First-principles data

crystal; symmetry; case; theory; density of states within about 0.4 eV of the Fermi energy [states/eV per atom]
Ti2Rh; I4/mmm; substitutional palladium on the rhodium site (Pd_{Rh}), sublattice concentration 1/9; r2SCAN; 0.586
CaTi2O4; Cmcm; -; HSE06; 0.059
ordered Sn0.1875Si0.3125Ge0.5; R3m; -; HSE06; 0.022
CrB-type YSi; -; -; WC; 0.556